DFT results

bare Co(0001), surface Co atom (bonded to 9 Co, and to W of the adsorbate; 0.1 Å below the adsorbate-free surface's top heavy atom) beside the adsorbed product of the step WF6 → WF5* + F*, coverage 1.19 per nm² by RPBE ΔSCF on r2SCAN+rVV10 geometries (remark: its lab check passed, but had no case like this; its calibration, in a metal, may not carry over; the product may have lower forms; about the mean of a spin-split line) => core-level Co 2p3/2 binding energy (from the Fermi level, calibrated to one measured line) 778.60 eV